Simulation summary

DFT (r2SCAN) gives YPt2Ag3 (space group Imm2) an electron-phonon coupling constant λ of 0.305 and a mean free path of electrons at room temperature of 9.057 nm.
DFT-PBEsol gives Hf2Nb2N3 (space group Imm2) (on the lattice of Hf2W2N3) an electron-phonon coupling constant λ of 0.540 and a mean free path of electrons at room temperature of 4.543 nm.
DFT-PBEsol predicts that CuAl7 (space group P-1) (same cell size and shape as AgAl7) has an electron-phonon coupling constant λ of 0.596 and a mean free path of electrons at room temperature of 9.919 nm.
DFT (r2SCAN) predicts that fcc copper (+1% [110] uniaxial strain) has an electron-phonon coupling constant λ of 0.127 and a mean free path of electrons at room temperature of 40.14 nm. Measurements on unstrained Cu (Fm-3m) find an electron–phonon coupling constant of 0.08 (femtosecond pump-probe reflectivity).
DFT-PBEsol gives ZrTi3C4 (space group Pm-3m) an electron-phonon coupling constant λ of 0.205 and a mean free path of electrons at room temperature of 17.47 nm.
DFT (r2SCAN) gives Zr3Au (space group Pm-3n) (same cell size and shape as Ti3Au) an electron-phonon coupling constant λ of 0.566 and a mean free path of electrons at room temperature of 4.128 nm.
DFT-PBEsol predicts that AgCu2Al (space group Ama2) (same cell size and shape as AgCu2Sn) has an electron-phonon coupling constant λ of 0.546 and a mean free path of electrons at room temperature of 8.518 nm.
DFT (r2SCAN) predicts that Ca2PdRh (space group Fm-3m) (remark: doubtful: two programs disagree under PBEsol) has an electron-phonon coupling constant λ of 0.108.
DFT (r2SCAN) predicts that fcc platinum (biaxial ε∥ = +1%, (110) plane) has an electron-phonon coupling constant λ of 0.709 and a mean free path of electrons at room temperature of 4.964 nm. As measured, unstrained Pt (Fm-3m) has an electron–phonon coupling constant of 0.6 (empirical, from tunnelling, Tc and specific heat).
DFT (r2SCAN) gives Zr3HfCN3 (space group Amm2) an electron-phonon coupling constant λ of 0.567 and a mean free path of electrons at room temperature of 6.718 nm.
DFT (r2SCAN) predicts that Ca2PdGe (space group Amm2) has an electron-phonon coupling constant λ of 0.593 and a mean free path of electrons at room temperature of 3.989 nm.
DFT (r2SCAN) gives TiMo2Ir (space group F-43m) (same cell size and shape as TiMo2Al) an electron-phonon coupling constant λ of 0.769 and a mean free path of electrons at room temperature of 2.432 nm.
DFT (r2SCAN) predicts that Mg6In2N (space group Fm-3m) has an electron-phonon coupling constant λ of 0.413 and a mean free path of electrons at room temperature of 9.568 nm.
DFT-PBEsol gives Heusler TiCu2In (space group Fm-3m) an electron-phonon coupling constant λ of 0.272 and a mean free path of electrons at room temperature of 6.659 nm.
DFT (r2SCAN) predicts that NbTa2Mo (space group Fm-3m) (same cell size and shape as NbW2Mo) has an electron-phonon coupling constant λ of 0.660 and a mean free path of electrons at room temperature of 6.064 nm.
DFT (r2SCAN) predicts that PtPd3 (space group Pmm2) has an electron-phonon coupling constant λ of 0.680 and a mean free path of electrons at room temperature of 3.091 nm.